Formula	Space group	Case	Functional	Remark	Result
Rb2SnZn2Te4	C2/m	(010) surface, 8.9 Å film	HSE	-	ionization potential 4.40 eV
Ge₂TaTi₂ (100)	P4/mbm	6.8 Å film	HSE	-	calculated band-gap energy 0.00 eV
RbKAlF5	Pmmm	Sr substituting for K, 1 in 4	GAM	-	calculated largest energy gap near the Fermi level 6.143 eV; calculated E_gap (HOMO-LUMO) 0.000 eV
BiO₅RbSr₂	Immm	O-site S (S_O) (6-fold site), 1 in 20	r²SCAN+D3(BJ)-ATM	doubtful: it includes the strain energy of another functional's geometry	substitution energy 3.88 eV
Cs₂F₆Ge	Fm3̄m	Ge-site Sn (Sn_Ge), 1 in 4	r²SCANh	-	calculated largest energy gap near the Fermi level 7.932 eV; calculated E_gap (HOMO-LUMO) 7.932 eV
RhSc₃ (110)	Pnma	7.8 Å film	HSE	-	electron work function 3.63 eV
AuBaMg	P6̄m2	-	r²SCAN	-	density of states within about 0.4 eV of the Fermi energy 0.733 states/eV per atom
Al₂GaInN₄	P4̄2c	neutral Al vacancy (V_Al) (site 1 of 2), 32-atom cell	HSE	doubtful	calculated largest energy gap near the Fermi level 0.689 eV
Ag₅Au₃Sn	Imm2	-	GGA-PBEsol	-	density of states within about 0.4 eV of the Fermi energy 0.281 states/eV per atom; E_mix (ref. Ag₈Sn and Au₈Sn, both I4/mmm) -44.18 meV/atom
SiU (010)	Pnma	3.5 Å film	BEEF-vdW	-	electron work function 4.72 eV
AlSc₂Si₂	P4/mbm	neutral interstitial B atom (Bᵢ), 30-atom cell, from the pure elements	HSE	doubtful: it includes the strain energy of another functional's geometry	ΔE_f 1.01 eV
Al₂In₃N₃P₂	Cm	-	optB88-vdW	doubtful: it includes the strain energy of another functional's geometry	formation energy -0.49 eV/atom
Br₄Cs₂I₂Sn (100)	I4/mmm	7.9 Å film	HSE	-	average nearest-neighbor distance ⟨d_NN⟩ 2.941 Å; film thickness measured between the outermost atomic centers 7.635 Å; shortest nearest-neighbor distance 2.604 Å
Fr₄O₅Te	I4	Te-site Nb (Nb_Te), 1 in 4	HSE	doubtful: the cell's symmetry or starting geometry may have kept it from a lower structure	substitution energy -4.35 eV
Ge₂IrPd (100)	Pmn2₁	5.4 Å film	r²SCAN	-	density of states within about 0.2 eV of the Fermi energy 0.387 states/eV per atom
Ru₄ScZr₃ (101̄0)	R3̄m	6.6 Å film	MACE-MPA-0 (machine-learned potential)	-	E_surf 2.17 J/m^2
Sn2TiO4	P42/mbc	Si substituting for Sn, 1 in 8	GGA-PBEsol	-	c 5.894 Å; ⟨d⟩ from the doped site to its 3 NNs 1.757 Å; per-atom volume change ΔV/V_0 -3.061 %
Hf₂STe₃	C2/m	2D form, 3 layers	rVV10	-	energy of cleavage 0.34 J/m^2
skutterudite As₃Ir	-	Ir-site Os (Os_Ir), 1 in 8	GGA-PBEsol	-	substitution energy 1.29 eV
PtTa (110)	Pmma	9.5 Å film	AM05	-	density of states within about 0.2 eV of the Fermi energy 0.957 states/eV per atom
Cu₂La₂P₃	P1̄	P-site Sb (Sb_P) (8-fold site), 1 in 12	GGA-PBEsol	-	density of states within about 0.4 eV of the Fermi energy 0.183 states/eV per atom
As₃Ba₂Ta	Cmcm	-	GGA-PBEsol	-	density of states within about 0.4 eV of the Fermi energy 0.257 states/eV per atom
Nb₂O₆Sn	C2/m	-	BLYP	doubtful	reciprocal of the direction-averaged inverse hole effective mass 2.117 m_0
CuPt₆W	P4/mmm	Pt-site Co (Co_Pt) (next to 4 Cu and 8 Pt), 1 in 24	HSE	-	substitution energy -0.64 eV